Simulation summary

Crystal; Space group; System; Theory; Remark; Migration energy barrier [eV]; Migration volume ΔV_m = ∂E_m/∂P [Å³]; ∂E_m/∂ε_biax in the (001) plane, tensile strain positive [meV/%]; Strain derivative of the migration barrier for uniaxial stress along [100] (tensile strain positive) [meV/%]
polar orthorhombic HfO₂; Pca2₁, no. 29; Liᵢ diffusion, path: the lowest for long-range travel along one line, charge +1; DFT-HSE06; not checked against measurements; 1.17; 0.1; 0; -5